{"formula": "Ac2Lu2Te5S", "sg": "Cm, monoclinic", "case": "(010) plane strained biaxially by -2.4%", "xc": "r²SCANh", "calculated bandgap energy [eV]": 0.8}
{"formula": "Ca3CuAg2", "sg": "P4/mmm", "xc": "r²SCAN", "ab-plane electron-phonon resistivity at 300 K [μΩ-cm]": 13.06, "phonon resistivity ρph parallel to c at T = 300 K [μΩ-cm]": 12.57, "electron-phonon coupling constant λ": 0.413, "mean free path of electrons at 300 K [nm]": 8.213}